Calculations on R8 germanium (R-3, no. 148) with PBEsol yield a bulk modulus of 65 GPa. Experimentally, Ge (Fd-3m) has a bulk modulus of 77 GPa (experimental reference value). Calculations on InGa2AlO6 (Cm, no. 8) (+1.6% biaxial strain in the (001) plane) with HSE06@PBE yield a computed band gap of 3.87 eV. Calculations on Hf3Si2 (P4/mbm, no. 127) with LDA yield a volume of 17.2 Å³/atom. With MACE-MPA-0 (machine-learned potential), we obtain for Sn3CuO4 (P4mm, no. 99) (remark: doubtful: it includes the strain energy of another functional's geometry) a formation energy of -1.19 eV/atom. With PBEsol, we obtain for cubic strontium stannate (remark: doubtful: it includes the strain energy of another functional's geometry) a formation energy of -2.30 eV/atom. With GW (G0W0 from LDA), we obtain for magnesium silicon nitride (P3m1, no. 156) a computed band gap of 2.92 eV. In the lab, MgSiN2 (Pna21) shows a band gap of 5.6 eV (X-ray emission and absorption). Calculations on Mn2GaAl (Pmmm, no. 47) (spins alternating (001) planes) with r2SCAN yield a net magnetic moment of 0.00 μB/atom. Calculations on Hg3Sb2 (Pn-3m, no. 224) (on the lattice of Cd3Sb2) with HSE06 yield a computed band gap of 0.00 eV. With PET-OMat-S (machine-learned potential), we obtain for β-quartz silica (+3% uniaxial strain along [1-100]) an energy relative to the unstrained cell of 5.072 meV/atom and a uniaxial stress, positive in tension of 3.947 GPa. With PET-OMat-S (machine-learned potential), we obtain for RhCo (P-3m1, no. 164) a volume of 12.7 Å³/atom. With SevenNet-0+D3(BJ) (machine-learned potential), we obtain for RbLiBi2O6 (R32) (remark: without LO-TO splitting) a highest zone-center phonon frequency of 613 cm-1. Calculations on B2 MnRh with PBE yield a net magnetic moment of 2.03 μB/atom.